CaHg$_2$O$_2$ [C2/m]
functional: r2SCAN+rVV10
volume per atom: 17.5 Å3/atom

Rh2BeH2 [I4/mmm]
functional: r²SCAN
volume per atom: 8.3 Å3/atom